According to rev-vdW-DF2, tetragonal AsGaO3 (P4mm) has a cell volume per atom of 11.9 A^3/atom.